First-principles data

hydroxylated h-La2O3(0001) with 10.0 OH nm⁻², RuO4 adsorbed, surface cell area 1.20 nm²
functional: r2SCAN+rVV10
remark: an electron probably moves on adsorption; its electronic state is in doubt; the slab has a lower form; the surface has many forms, and lower ones may exist
shortest distance from the molecule's Ru to the surface's O: 2.30 Å
shortest distance from the molecule's O to the surface's La: 2.94 Å
shortest distance from the molecule's O to the surface's H: 2.04 Å
net Bader charge of the adsorbed molecule: -0.32 e

amorphous MoO3 with 4.1 OH per nm² (a model of molybdenum's native oxide), carrying the product of O-H* + Ru(EtCp)(NC4H4) → O-Ru(EtCp)* + pyrrole, reaction Ru(EtCp)* + H2 → RuH* + EtCpH, 1.46 nm² cell, gas at 10 Pa
functional: transition-state theory on rev-vdW-DF2//r2SCAN+rVV10
remark: not checked against measurements; from a constrained structure, not a true saddle; one patch of a glass that a learned potential made; the precursor's own reaction is doubtful; with estimated vibrations
log10 of the rate constant of the reaction from the adsorbed state in s⁻¹ (250 °C): 4.9

amorphous Si3N4 with 4.3 NH2 and 4.3 NH per nm², reaction N-H* + Y(MeCp)3 → N-Y(MeCp)2* + MeCpH (Y(MeCp)3 = tris(methylcyclopentadienyl)yttrium), 1.16 nm² cell, gas at 10 Pa
functional: transition-state theory on rev-vdW-DF2//r2SCAN+rVV10
remark: this method missed its lab check on sticking probabilities; its edge-sharing tetrahedra may be unusually reactive; one patch of a glass that a learned potential made; the reference surface relaxed to a lower form; the slab has a lower form
Arrhenius activation energy of the reaction from the adsorbed state (250 °C): 1.03 eV
log10 of the rate constant of the reaction from the adsorbed state in s⁻¹ (250 °C): 3.2
log10 of the reverse rate constant in s⁻¹ (250 °C): 7.8
log10 of the reaction probability per collision (250 °C): -4.6

TiN(111) with a full layer of O in the places of the next N, and H on one O in three, carrying the product of O-H* + WF6 → O-WF5* + HF, reaction WF5* + H2 → WHF4* + HF, surface cell area 0.93 nm²
functional: r2SCAN+rVV10
H-F distance at the transition state (a bond that the reaction forms): 1.13 Å
W-H distance at the transition state (a bond that the reaction forms): 1.83 Å
H-H distance at the transition state (a bond that the reaction breaks): 1.02 Å
W-F distance at the transition state (a bond that the reaction breaks): 2.16 Å
lower bound on the transition state's imaginary frequency: 505 cm-1
zero-point correction to the transition-state energy (relative to the separated reactants): 0.13 eV

Si0.5Ge0.5(100)-(2×1):H (1 H per dimer atom), reaction MoOCl4 → MoCl4* + O*, surface cell area 1.22 nm²
functional: HSE06-D3(BJ)//r2SCAN+rVV10
remark: not checked against measurements; one random arrangement of the alloy; other bonds change too
reaction energy (from the separated reactants to the adsorbed products, with the surface annealed): -2.12 eV

disordered RuO2/Ru(0001) with 3.8 OH nm⁻², a stand-in for ruthenium's native oxide, bis(tert-butylimido)bis(dimethylamido)molybdenum adsorbed, 1.57 nm² surface unit cell, gas-phase pressure of 10 Pa
functional: transition-state theory on optB88-vdW//r2SCAN+rVV10
remark: not checked against measurements; includes a change of the surface's moments; its electronic state is in doubt; one patch of a glass that a learned potential made
log10 of the equilibrium fractional coverage by the intact molecule, ignoring reactions (250 °C): 0.0

amorphous Al2O3 with 7.2 F per nm², reaction Mo(PhEt)2 → Mo(PhEt)* + PhEt (Mo(PhEt)2 = bis(ethylbenzene)molybdenum), 2.22 nm² cell
functional: rev-vdW-DF2//r2SCAN+rVV10
remark: r2SCAN+rVV10 missed its lab check on barriers; a higher saddle may lie on the way; a lower path may exist; a structure isn't fully relaxed; one patch of a glass that a learned potential made; the saddle covers only part of the step; the slab has a lower form
transition-state energy (relative to the separated reactants): 1.07 eV

amorphous HfO2 surface with an OH density of 6.7 nm⁻², reaction C8H18O3P* + H2O → OctPO3H2 + OH* at a full inhibitor layer of octylphosphonic acid (bound by OctPO3H2 + OH* → PC8H17O3* + H* + H2O; 5.0 per nm²), surface cell area 1.19 nm²
functional: rev-vdW-DF2//r2SCAN+rVV10
remark: r2SCAN+rVV10 missed its lab check on layers' densities and losses; one patch of a glass that a learned potential made; other bonds change too
reaction energy (from the separated reactants to the adsorbed products): 0.17 eV
reaction energy (from the separated reactants to the separated products): 1.44 eV
desorption energy of the gaseous product: 1.27 eV

bare cubic TaN(100), distorted versus amorphous Si3N4 with 4.3 NH2 and 4.3 NH per nm², initial uptake of tris(acetylacetonato)ruthenium with no inhibitor, precursor at 10 Pa
functional: transition-state theory on rev-vdW-DF2//r2SCAN+rVV10 (no better than guessing on published processes)
remark: this method missed its lab check on sticking probabilities; first steps on ideal surfaces, not a film's selectivity; one patch of a glass that a learned potential made; the slab has a lower form; this approach missed its lab check on selectivity; uptake on TaN(100) may be too high
log10 of the uptake rate on TaN(100) over that on Si3N4 (150 °C): 16
log10 of the uptake rate on TaN(100) over that on Si3N4 (250 °C): 14.4
log10 of the uptake rate on TaN(100) over that on Si3N4 (350 °C): 13.3

amorphous WO3 with 4.1 OH per nm² (a model of tungsten's native oxide), carrying the product of O-H* + Mo(cht)(CO)3 → O-Mo(CO)3(cht·H)*, reaction Mo(CO)3(cht·H)* + H2 → MoH(CO)3* + cht·H2, surface cell area 1.46 nm²
functional: HSE06-D3(BJ)//r2SCAN+rVV10
remark: not checked against measurements; a higher saddle may lie on the way; one patch of a glass that a learned potential made; the precursor's own reaction is doubtful
activation barrier (from the adsorbed state): 1.20 eV
transition-state energy (relative to the separated reactants): 1.07 eV

amorphous SiO2 with 4.1 OH per nm², reaction C4H7O2* + H2O → nPrCOOH + OH* at a full inhibitor layer of butanoic acid (bound by nPrCOOH + OH* → C4H7O2* + H2O; 3.4 per nm²), 1.45 nm² cell, gas at 10 Pa
functional: transition-state theory on rev-vdW-DF2//r2SCAN+rVV10
remark: r2SCAN+rVV10 missed its lab check on layers' densities and losses; a higher saddle may lie on the way; one patch of a glass that a learned potential made; the slab has a lower form
Arrhenius activation energy of the reaction from the adsorbed state (250 °C): 0.86 eV
log10 of the rate constant of the reaction from the adsorbed state in s⁻¹ (250 °C): 3.7
log10 of the reverse rate constant in s⁻¹ (250 °C): 2.0
log10 of the reaction probability per collision (250 °C): -9.0

bare W(110), reaction [C4H9S]* + AlMe2(OiPr) → Me* + [C4H9S]AlMe(OiPr) (AlMe2(OiPr) = isopropoxodimethylaluminium) at a full inhibitor layer of butanethiol (bound by BuSH → C4H9S* + ½ H2; 6.1 per nm²), 1.48 nm² cell, gas at 10 Pa
functional: transition-state theory on optB88-vdW//r2SCAN+rVV10
remark: not checked against measurements; an inhibitor lifts off the surface, over an unknown barrier; from a constrained structure, not a true saddle; with estimated vibrations
log10 of the rate constant of the reaction from the adsorbed state in s⁻¹ (250 °C): -22.9

clean (110)-oriented NiAl surface, reaction MoCl5 → MoCl4* + Cl* at a full inhibitor layer of butanethiol (bound by BuSH → C4H9S* + ½ H2; 6.5 per nm²), surface cell area 0.92 nm²
functional: r2SCAN+rVV10
remark: not checked against measurements; a surface atom is drawn up, over an unknown barrier; the inhibitors move aside, over an unknown barrier
reaction energy (from the separated reactants to the adsorbed products): 0.25 eV

(0001) face of ruthenium with atomic oxygen adsorbed in one of every four hcp hollows (2×2 periodicity), reaction C3H9Si* → CH3* + C2H6Si* at a full inhibitor layer of (dimethylamino)trimethylsilane (bound by SiMe3(NMe2) → SiC3H9* + C2H6N*; 1.1 per nm²), surface cell area 1.76 nm²
functional: r2SCAN+rVV10
remark: this method missed its lab check on layers' densities and losses; the products may lie far above their lowest places
reaction energy (to the adsorbed products): 0.81 eV

bare Cu(111) surface, reaction Hf(OiPr)4 → C12H27HfO4* + H* (by C-H scission; Hf(OiPr)4 = tetraisopropoxohafnium) at a full inhibitor layer of aniline (bound by aniline → C6H6N* + ½ H2; 5.4 per nm²), less one molecule per cell,, 1.48 nm² surface unit cell, gas-phase pressure of 10 Pa
functional: transition-state theory on optB88-vdW//r2SCAN+rVV10
remark: not checked against measurements; assumes that the H is carried off; with estimated vibrations
log10 of the net rate per site in s⁻¹, ignoring competing reactions (150 °C): -11.0
log10 of the net rate per site in s⁻¹, ignoring competing reactions (250 °C): -9.6
log10 of the net rate per site in s⁻¹, ignoring competing reactions (350 °C): -8.6

bare Mo(110) surface, reaction MoO2Cl2 → MoO2Cl2* (between the inhibitors) at a full inhibitor layer of CF3C2H4SH (bound by CF3C2H4SH → C3H4SF3* + ½ H2; 5.9 per nm²), less one molecule per cell,, 1.54 nm² surface unit cell, gas-phase pressure of 10 Pa
functional: transition-state theory on rev-vdW-DF2//r2SCAN+rVV10
remark: not checked against measurements; from a constrained structure, not a true saddle; the reference layer relaxed to a lower form; the top may be a constrained point on the way into the layer; with estimated vibrations
log10 of the net rate per site in s⁻¹, ignoring competing reactions (250 °C): -6.0
log10 of the net rate per site in s⁻¹, ignoring competing reactions (400 °C): -4.7
log10 of the net rate per site in s⁻¹, ignoring competing reactions (550 °C): -3.9